DFT results

- MgB2C2 (100) (Pnnm): r2SCAN+rVV10 specific surface energy 1.69 J m-2
- BeMg4Li2Se6 (310) (I-4): r2SCAN specific surface energy 0.35 J m-2
- MgSnSb2 (I-42d), (213) surface: r2SCAN+rVV10 (remark: may be polar) specific surface energy 0.66 J m-2
- Cr2Nb8O7 (I4/mmm), (100) surface, no spin: r2SCAN specific surface energy 1.90 J m-2
- Zr2CuN3 (013) (Immm): r2SCAN specific surface energy 1.10 J m-2
- Mg2CaSe3 (001) (I4/mmm): r2SCAN+rVV10 specific surface energy 0.53 J m-2
- Cu2BaS2 (102) (I4/mmm): r2SCAN specific surface energy 0.50 J m-2
- Sn4Mn8MoNb3 (211) (Pm-3m): r2SCAN specific surface energy 1.50 J m-2
- monoclinic GaTlSe2 (001): r2SCAN specific surface energy 0.13 J m-2
- Hg3CaAs6O18Br2 (001) (P-1): r2SCAN+rVV10 specific surface energy 0.12 J m-2
- Au2V5Nb (211) (P-4m2): r2SCAN specific surface energy 2.34 J m-2
- Mg2AsN3 (Cmc21), (010) surface: r2SCAN specific surface energy 1.51 J m-2
- Fe6Mn (21-31) (P-6m2): r2SCAN specific surface energy 2.06 J m-2
- MoNa3N3 (100) (Cmc21): r2SCAN specific surface energy 0.69 J m-2
- NaFeS2 (I-42d), (102) surface: r2SCAN specific surface energy 0.54 J m-2
- In2GeSe4 (110) (C2/m): r2SCAN+rVV10 specific surface energy 0.37 J m-2
- SnGeSeS (011) (P21/m): r2SCAN+rVV10 specific surface energy 0.38 J m-2
- Mn4ZrSi2 (001) (P42/mnm): r2SCAN specific surface energy 2.08 J m-2
- Ge3N4 (Fddd), (111) surface: r2SCAN (remark: may be polar) specific surface energy 1.48 J m-2
- FeMnF5 (101) (Pmma): r2SCAN+U specific surface energy 0.37 J m-2
- Li4C3 (100) (C2/m): r2SCAN specific surface energy 0.77 J m-2
- Rb2SCl4 (101) (I4/mmm): r2SCAN+rVV10 specific surface energy 0.16 J m-2
- spinel MgSc2Se4 (Fd-3m), (310) surface: r2SCAN specific surface energy 0.65 J m-2
- CoFe2WP2 (110) (Pmn21): r2SCAN specific surface energy 1.99 J m-2
- Co3Si (010) (Cmcm): r2SCAN specific surface energy 2.21 J m-2
- BiPt3IrHfSc3Sb3 (21-31) (R3m): r2SCAN (remark: may be polar) specific surface energy 1.50 J m-2
- Bi2FeMoO7 (P41), (101) surface: r2SCAN+rVV10 (remark: may be polar) specific surface energy 0.80 J m-2
- K2RbP (100) (Fm-3m): r2SCAN specific surface energy 0.28 J m-2
- S (P3221), (10-10) surface: r2SCAN+D4 specific surface energy 0.13 J m-2
- Ti4ON4 (101) (Cm): r2SCAN specific surface energy 1.31 J m-2
- CuBiSe2 (01-13) (P3m1): r2SCAN+rVV10 specific surface energy 0.41 J m-2
- KTaMoO6 (P4bm), (210) surface: r2SCAN+rVV10 specific surface energy 1.02 J m-2